Al3S6Si (P-6, No. 174) by hybrid DFT (HSE06) => computed bandgap energy 2.91 eV
AlC4NSi4 (R3m, No. 160) by hybrid DFT (HSE06) => computed minimum direct band gap 4.64 eV
As8Be2Ga3InSn2 (P-4, No. 81), (111) slab by DFT (r2SCAN) (remark: may be polar) => E_surf 0.88 J/m2
In3AlP4 (P-43m) by B3LYP => static relative permittivity 11.8